{"compound": "ZnO", "system": "Ru-on-Zn substitution, charge +1, spin 5/2, about C3v symmetry, nucleus: O with 4 Zn at 1.95 to 1.97 Å, 4.98 Å from the atom with the most spin, mean of 9 alike", "method": "r2SCAN on HSE06 geometries", "remark": "in a test radical the isotropic part was over 25% off the all-electron value", "isotropic ¹⁷O hyperfine constant A_iso [MHz]": -0.76, "b(¹⁷O) in A∥ = a + 2b [MHz]": -0.26}
{"compound": "monoclinic HfO2", "space_group": "P2_1/c", "system": "Ru-on-Hf substitution, charge +2, spin 1, about C1 symmetry, nucleus: O with 1 Ru at 2.02 Å and 3 Hf at 2.19 to 2.31 Å, 2.02 Å from the atom with the most spin", "method": "PBEsol on HSE06 geometries", "isotropic ¹⁷O hyperfine constant A_iso [MHz]": -1.93, "b(¹⁷O) in A∥ = a + 2b [MHz]": 3.60, "¹⁷O quadrupole coupling constant [MHz]": -5.80, "spin density integrated over the atom's Voronoi cell [electrons]": 0.068}
{"compound": "alpha-quartz SiO2", "space_group": "P3_221", "system": "Be-on-Si substitution, charge -1, spin 1/2, about C1 symmetry, nucleus: O with 1 Si at 1.61 Å and 1 Be at 1.65 Å, with the most spin", "method": "DD-PBE0 on HSE06 geometries", "isotropic ¹⁷O hyperfine constant A_iso [MHz]": -56.3, "b(¹⁷O) in A∥ = a + 2b [MHz]": -84.2, "spin density integrated over the atom's Voronoi cell [electrons]": 0.521}
{"compound": "theta-Al2O3", "space_group": "C2/m", "system": "N-on-O substitution, charge +2, spin 1/2, on the O site with 3 Al at a mean 1.83 Å, about C1 symmetry, nucleus: O with 3 Al at 1.73 to 1.87 Å, 2.7 Å from the atom with the most spin", "method": "DD-PBE0 on HSE06 geometries", "isotropic ¹⁷O hyperfine constant A_iso [MHz]": -7.44, "b(¹⁷O) in A∥ = a + 2b [MHz]": -4.02, "¹⁷O quadrupole coupling constant [MHz]": 3.76, "spin density integrated over the atom's Voronoi cell [electrons]": 0.021}